Computed values

According to LDA, a RuPtNi₂Al₂(110) slab (space group P4mm, #99) (9.9 Å slab) has a work function of 4.98 eV.
According to vdW-DF3-opt1, a SrPdNiGa₅(010) slab (space group Imm2, #44) (17.8 Å slab) has a work function of 4.08 eV.
According to r2SCAN+D4, a LaAu₄AgGa₂(112̄0) slab (space group R3̄m, #166) (11.1 Å slab) has a work function of 4.05 eV.
According to r2SCAN, a SrFeRhAs₂(100) slab (space group I4̄m2, #119) (4.0 Å slab) has a work function of 4.54 eV.
According to PBEsol, a PtPd₂Au(112̄0) slab (space group C2/m, #12) (4.2 Å slab) has a work function of 5.15 eV.
According to r2SCAN, a RuRh₂(112̄0) slab (space group P3̄m1, #164) (4.0 Å slab) has a work function of 4.35 eV.
At the PBEsol level, the (110) surface of Hf4PdCu (space group P4/mmm) (9.0 Å film) shows a work function of 3.89 eV.
At the PBEsol level, a Rh₄Ni(100) slab (space group I4/m, #87) (8.8 Å slab) shows a work function of 4.79 eV.